Computed values

Q: What does PBE give for Y₂ScNbO₇ (010) in Cm (slab thickness = 14.4 Å)?
A: The surface energy is 1.17 J/m2.

Task: estimate the PBE result for ordered W₀.₂Mo₀.₈ (010) in Fmmm (slab thickness = 8.9 Å) (remark: doubtful: it includes the strain energy of another functional's geometry).
Answer: surface energy 2.89 J/m2

Task: estimate the PET-OMat-S (machine-learned potential) result for vacancy-ordered double perovskite Cs₂SnCl₆ (111) (slab thickness = 17.9 Å).
Answer: surface energy 0.04 J/m2

Q: What does PBEsol give for a (010)-oriented surface of tsumgallite (HGaO₂) (slab thickness = 7.4 Å)?
A: The surface energy is 1.38 J/m2.